First-principles data

Formula, Space group, System, Method, Remark, Isotropic hyperfine constant a(²⁹Si) [MHz], Axial spin-dipolar term b of the ²⁹Si A-tensor (A∥ = a_iso + 2b) [MHz]
diamond cubic Si, Fd-3m, "interstitial Re, charge -1, spin 1, about Td symmetry, nucleus: Si with 4 Si at 2.35 to 2.36 Å, 5.94 Å from the atom with the most spin, mean of 12 alike", DD-PBE0 on HSE06 geometries, sensitive to the k-mesh; the isotropic part lacks core polarization, -7.71, -0.38
4H-silicon carbide, -, "O interstitial defect, 4H polytype, charge +1, spin 1/2, about Cs symmetry, nucleus: Si with 4 C at 1.86 to 1.89 Å, 4.41 Å from the atom with the most spin, mean of 2 alike", HSE06, the isotropic part lacks core polarization, -11.5, -1.44
β-silicon nitride, -, "Mn at the Si position, charge -1, spin 2, about Cs symmetry, nucleus: Si with 4 N at 1.70 to 1.74 Å, 2.99 Å from the atom with the most spin", HSE06, the isotropic part lacks core polarization, -4.69, -0.79
alpha-quartz SiO2, P3221, "Ge on Si's site next to interstitial F, charge 0, spin 1/2, about C1 symmetry, nucleus: Si with 4 O at 1.60 to 1.63 Å, 2.93 Å from the atom with the most spin", DD-PBE0 on HSE06 geometries, "HSE06, which gave the structure, may spread the hole too far; the isotropic part lacks core polarization", 0.86, -0.59